Calculated properties

ordered Hg0.5Zn0.5Se (R3m, #160) (+1.6% (11-20) biaxial strain) was studied in LDA, where its energy relative to the unstrained cell equals 3.744 meV/atom and its mean in-plane stress, positive in tension equals 1.583 GPa. strontium titanate (Imma, #74) (-1.5% uniaxial deformation along [100], cell otherwise fixed) was studied in RPBE, where its energy relative to the unstrained cell equals 2.688 meV/atom and its uniaxial stress, positive in tension equals -4.741 GPa. ordered In0.75Ga0.25Sb (R3m, #160) (+2.25% uniaxial deformation along [0001], cell otherwise fixed) was studied in PET-MAD-S 1.6 (machine-learned potential), where its energy relative to the unstrained cell equals 4.291 meV/atom and its uniaxial stress, positive in tension equals 1.825 GPa. AgCu5I6 (Pm, #6) (under uniaxial strain of -0.75% in the [010] direction) was studied in SevenNet-l3i5 (machine-learned potential), where its energy relative to the unstrained cell equals 0.172 meV/atom and its uniaxial stress, positive in tension equals -0.252 GPa. reidite (zirconium silicate) (I41/a, #88) (-1% (001) biaxial strain) was studied in rigid-ion Morse (force field), where its energy relative to the unstrained cell equals 3.916 meV/atom and its mean in-plane stress, positive in tension equals -6.429 GPa. EuAgBi (P63/mmc, #194) (+2% (0001) biaxial strain) was studied in PET-OMat-S (machine-learned potential), where its energy relative to the unstrained cell equals 7.250 meV/atom and its mean in-plane stress, positive in tension equals 1.888 GPa. Within MACE-MPA-0 (machine-learned potential), HfZrGe2O8 (I-4, #82) (-1.5% (001) biaxial strain) is found to have an energy relative to the unstrained cell of 6.547 meV/atom and a mean in-plane stress, positive in tension of -6.514 GPa. Within r2SCAN, In2Ga2P3As (R3m, #160) (under uniaxial strain of +3% in the [0001] direction) is found to have an energy relative to the unstrained cell of 8.618 meV/atom and a uniaxial stress, positive in tension of 3.962 GPa. Within PET-OMat-S (machine-learned potential), Sr2MnCoO6 (P4/mmm, #123) (-1% (110) biaxial strain) is found to have an energy relative to the unstrained cell of 1.807 meV/atom and a mean in-plane stress, positive in tension of -2.587 GPa. orthorhombic zinc germanium nitride (Pna21, #33) (+4.5% (001) biaxial strain) was studied in MACE-MPA-0 (machine-learned potential), where its energy relative to the unstrained cell equals 51.33 meV/atom and its mean in-plane stress, positive in tension equals 13.91 GPa. Within SevenNet-l3i5 (machine-learned potential), Cd2HgZnS4 (P3m1, #156) (under uniaxial strain of -1% in the [11-20] direction) is found to have an energy relative to the unstrained cell of 0.333 meV/atom and a uniaxial stress, positive in tension of -0.427 GPa. Within PET-OMat-S+D3(BJ) (machine-learned potential), InGaS2 (P-6m2) (+2.25% biaxial strain in the (0001) plane, other dimensions held) is found to have an energy relative to the unstrained cell of 8.126 meV/atom and a mean in-plane stress, positive in tension of 2.380 GPa.